First-principles data

r2SCAN gives Li4Ge2S3O3 in P1 a density ρ of 3.018 g/cm^3, an average distance from each atom to its closest neighbor of 1.952 Å, a cell length a of 5.788 Å, a lattice parameter b of 5.800 Å, a unit-cell edge length c of 6.221 Å and an average nearest-neighbor distance around O (CN = 4) of 1.982 Å.

HSE03 predicts that the (100) surface of HfWS4 in P21 (5.6 Å film) (remark: doubtful) has a vacuum work function of 5.48 eV.